First-principles data

* bare Mo(110) versus methylated amorphous SiO₂ (a model of SiOCH), with 2.8 Si-CH₃ and 1.4 OH per nm², initial uptake of bis(ethylcyclopentadienyl)ruthenium after the inhibitor (dimethylamino)trimethylsilane (100 Pa; a full layer wherever it stays), precursor at 10 Pa: transition-state theory on optB88-vdW//r2SCAN+rVV10 (no better than guessing on published processes) (remark: r2SCAN+rVV10 missed its lab check on sticking probabilities; first steps on ideal surfaces, not a film's selectivity; one patch of a glass that a learned potential made; the slab may have a lower form; this approach missed its lab check on selectivity; uptake on Mo(110) may be too high) log10(R_Mo(110)/R_SiOCH) for uptake at 150 °C 14.5, log10(R_Mo(110)/R_SiOCH) for uptake at 250 °C 10.6, log10(R_Mo(110)/R_SiOCH) for uptake at 350 °C 8.1